Calculated properties

Li2Be3GeN4 [R3m] | r2SCAN meta-GGA | bulk modulus B_0: 137 GPa
triclinic FeNbV2O7 [P-1] | r2SCAN+U | formation energy per atom: -2.48 eV/atom